| Formula | Symmetry | Method | Theoretical band gap [eV] |
|---|---|---|---|
| Al2As2BGaSb2 | Cm | PBE0@PBE | 1.47 |
| GeInO7ScSi | P1 | PBE | 3.16 |